Computed values

According to GW (G₀W₀@r2SCAN), Al3AsS3 [Pmn21] (start: r²SCAN) has a calculated electronic band gap of 3.0 eV.
At the DFT-HSE06 level, SrLu2Ga2OS6 [P312] shows a calculated electronic band gap of 3.0 eV.
At the DFT-HSE06 level, rhombohedral ZrAl$_{8}$C$_{7}$ [R-3m] shows a calculated electronic band gap of 0.4 eV.
According to DFT-HSE06, orthorhombic CaSiN$_{2}$ [P2$_{1}$2$_{1}$2$_{1}$] has a calculated electronic band gap of 4.6 eV. Measurements on CaSiN2 (orthorhombic, Pbca) find an optical gap of 4.16 eV (approximate value, diffuse reflection spectrum).
According to DFT-HSE06, Gd2VO2Se2 [C2/m] has a calculated electronic band gap of 2.4 eV.
According to DFT-HSE06, hexagonal NaNbSeS [P6$_{3}$mc] has a calculated electronic band gap of 1.1 eV.
At the evGW0 level, KIn3As2Se2 [I-4m2] shows a calculated electronic band gap of 1.3 eV.
According to DD-RSH-CAM, orthorhombic CaMgO$_{2}$ [Pmmn] has a calculated electronic band gap of 7.5 eV.